Computed values

At the r2SCAN with HSE06 band edges level, Ir on InP(110) (remark: this method failed a lab check: a barrier's change between two contacts on one III–V crystal; this method failed a lab check: a barrier's change between two nitrides or other such compounds on Si or Ge) shows an electron barrier of 0.11 eV and a hole barrier of 1.22 eV.

At the r2SCAN+rVV10 with HSE06 band edges level, Fm-3m ScSb(100) on P-3m1 Er2O2Se(01-11) (remark: this method failed a lab check: a barrier's change between two metals on one substrate; 4f levels left out) shows an electron barrier of 1.47 eV and a hole barrier of 1.50 eV.